DFT results

crystal  symmetry  system  theory  calculated band gap [eV]  measured
Mn-Fe compound MnFe4  I4/mmm, no. 139  -  DFT (PBEsol)  0.0  -
F4O2Rb2Te  C2/m, no. 12  (110) facet, t_film = 5.2 Å  HSE06 hybrid DFT  5.3  -
Ti-Co-Ni-Al compound TiCoNi2Al2  -  (010)-oriented slab, roughly 12 angstroms thick, using the ordered phase's crystallographic axes  HSE06 hybrid DFT  0.0  -
Ca3PdZn8  C2/m  -  HSE06 hybrid DFT  0.0  -
La2ZnPtO6  P21/c  -  HSE06 hybrid DFT  3.3  -
SnO2  P-3m1  sheet, 2 layers  optB88-vdW  1.9  bulk SnO2 (tetragonal): band gap 3.6 eV (bulk value)
Ni2S2SeSn  C2/m, no. 12  -  HSE12s  0.0  -
BrF2IRb2  Cmcm, no. 63  -  HSEsol  3.0  -